Calculated properties

Er3FeSi3 in C2/m, #12; r2SCAN; average Er Bader charge: 1.45 e; average Fe Bader charge: -0.35 e; average Si Bader charge: -1.33 e
Mg3AgIn12 in P4/mmm, #123; r2SCAN; cell volume per atom: 24 Å3/atom
Ta4CoP in P4/mcc, #124; r2SCAN; Fermi-level DOS including spin-orbit effects: 0.42 per eV per atom; atomization energy per atom with SOC: 6.83 eV/atom
Ti2TaAlC2 in P63/mmc, #194; r2SCAN; mean atoms-in-molecules (AIM) basin volume for Ti: 10.1 Å^3; mean atoms-in-molecules (AIM) basin volume for Ta: 10.9 Å^3; mean atoms-in-molecules (AIM) basin volume for Al: 22.4 Å^3; mean atoms-in-molecules (AIM) basin volume for C: 12.1 Å^3